Crystal & Space group & System & experiment & Theory & Remark & Result \\
\hline
AuAgIn intermetallic & R3m & - & - & r²SCAN & - & volume per atom 19.5 Å³ per atom \\
rock-salt ZnO & Fm-3m & -0.8% biaxial strain in the (001) plane & unstrained ZnO (P63mc): electron mass = 0.27 m_e (mean value) & WC & - & average electron effective mass 0.19 mₑ \\
RhCu & Pm-3m & - & - & PET-OMat-S (machine-learned potential) & - & modulus of rigidity (Hill average) 35.86 GPa; Hill Young's modulus EH 100.6 GPa; elastic modulus C11 173.9 GPa; elastic modulus C12 172.8 GPa; elastic modulus C44 117.0 GPa; Poisson's ratio (Voigt–Reuss–Hill average) 0.403 \\
ordered Hf₀.₅Zr₀.₅WO₄ & P2/m & - & - & r²SCAN & - & ΔHf -2.66 eV/atom \\
AsSbSeTe2 & R3m & - & - & r2SCAN0 & doubtful: the step to a band edge, which was taken from another method's bands, may not hold here & calculated minimum direct energy gap 0.823 eV \\
ordered Sn₀.₂₅Ge₀.₂₅Si₀.₅O₂ & Pmmm & - & - & PBE0@PBE & - & calculated bandgap 4.41 eV \\
InGaP2 & Cm & -1% biaxial strain in the (001) plane & - & PET-OMat-S (machine-learned potential) & - & volume per atom 23.2 Å³ per atom \\
HfTiVN₃ (hafnium titanium vanadium nitride) & P3m1 & - & - & PET-OMAD-S (machine-learned potential) & without LO-TO splitting & ω_max(Γ) 602 cm-1 \\
C15 Co₂Nb & Fd3̄m & - & - & LDA (VWN) & - & D(E) averaged from about 0.2 eV below to about 0.2 eV above EF 1.626 states/eV per atom; highest spin moment of any atom 0.000 μB \\
CoCuAl2 & Pmc21 & - & - & GGA-PBE & doubtful: it includes the strain energy of another functional's geometry & ΔHf -0.30 eV/atom \\
VReSe₄ (vanadium rhenium selenide) & P6̄m2 & - & - & r2SCAN+rVV10 & - & magnetic moment per atom 0.24 Bohr magnetons per atom \\
GeBi2Te4 & R-3m & at 4.5 GPa & GeBi2Te4 (R-3m) at ambient pressure: band gap = 0.18 eV & GGA-PBE & - & calculated minimum direct energy gap 0.294 eV \\
Ba2TiPbO6 & Amm2 & +1.5% biaxial strain in the (001) plane, other dimensions held & - & GGA-PBE & - & calculated minimum direct energy gap 0.942 eV \\
ordered In₀.₅Al₀.₅Te & R3̄m & - & - & GGA-PBE & - & lattice parameter along the a axis 4.160 angstrom; cell parameter along the c axis 23.42 angstrom; density 5.635 g cm⁻³; average distance from each atom to its closest neighbor 2.984 angstrom; minimum first-shell distance around Al 2.857 angstrom; longest center-to-vertex distance in the Al coordination polyhedron 2.857 angstrom \\
AuCuCl₂ (gold copper chloride) & P3m1 & - & - & GGA-PBE & without LO-TO splitting & ω_max(Γ) 283 cm-1 \\
ordered Sn₀.₂₅Ge₀.₇₅ & P6̄m2 & biaxially strained by -1% in the (0001) plane & - & GFN1-xTB (tight binding) & - & volume per atom 26.0 Å³ per atom \\